Simulation summary

Calculations on the aqueous cleavage of the Hf-O bond of Hf(OH)3-OAl(OH)2(H2O) (a cluster model of doped or mixed HfO2) by water (3 further explicit waters, in pure water, hydrolysis) with LC-ωPBE-D3(BJ)/SMD//B3LYP-D4 (remark: this method missed its lab check; includes the metal's uptake of water; the metal may hold too few waters; forms with a further bridge, which can be much lower, were left out) yield a Gibbs free energy of activation for Hf–O bond cleavage at 25 °C relative to the separated reactants of -21.5 kJ mol⁻¹.
Calculations on the Y-O bond-breaking step in wet etching of Y2O3 (modeled by the Y(OH)F(H2O)-OY(OH)2(H2O) cluster) by liquid water (microsolvated by 3 additional waters, hydrolysis in pure water) with ωB97M-V/C-PCM//B3LYP-D4 (remark: this method missed its lab check; includes the metal's uptake of water; the metal may hold too few waters; forms with a further bridge, which can be much lower, were left out) yield a Gibbs free energy of activation for Y–O bond cleavage at 25 °C relative to the separated reactants of -77.0 kJ mol⁻¹ and a ΔGPC relative to isolated reactants (T = 25 °C) of -87.1 kJ mol⁻¹.
With ωB97M-V/C-PCM//B3LYP-D4, we obtain for H2O2/F⁻ oxidation of the Ge-H bond in the SiGe cluster model GeH2(SiH3)-H, in water (concerted oxidation pathway, 3 extra explicit waters, 1 mol L⁻¹ pre-associated etchant) (remark: this method missed its lab check; probably too high, as this functional overestimates saddles with a long O-O bond) a Gibbs energy of the transition state relative to the separated reactants (Ge-O forms, H-O forms, Ge-H breaks, O-O breaks and H transfer, 25 °C) of 171.6 kJ mol⁻¹.
Calculations on the aqueous cleavage of the Sc-O bond of Sc(OH)F(H2O)-OSc(OH)2(H2O) (a cluster model of Sc2O3) by OH⁻ (3 further explicit waters, etchant at 1 mol/L, hydrolysis) with LC-ωPBE-D3(BJ)/SMD//B3LYP-D4 (remark: this method missed its lab check; includes the metal's uptake of water; the metal may hold too few waters; forms with a further bridge, which can be much lower, were left out) yield a Gibbs free energy of activation for Sc–O bond cleavage at 25 °C relative to the separated reactants of -47.8 kJ mol⁻¹ and a ΔGPC relative to isolated reactants (T = 25 °C) of -61.0 kJ mol⁻¹.
With LC-ωPBE-D3(BJ)/SMD//B3LYP-D4, we obtain for aqueous acidic Si–N hydrolysis in a silicon nitride cluster model (ring SiF2NH(SiH2NH), site SiF2-NH, acid H3O⁺) (3 extra explicit H2O, [etchant] = 1 M, direct route, no adduct) (remark: this method missed its lab check; no saddle was found, so a constrained structure stands in for it) a ΔG(separated reactants → TS, 25 °C) for concerted Si–O formation, Si–N cleavage and H transfer of 43.5 kJ mol⁻¹.